Simulation summary

When C₁₀H₁₀Fe in P2₁/c (at p = 4 GPa) is calculated with HSE06+D3(BJ), the volume per atom is 7.4 Å³ per atom.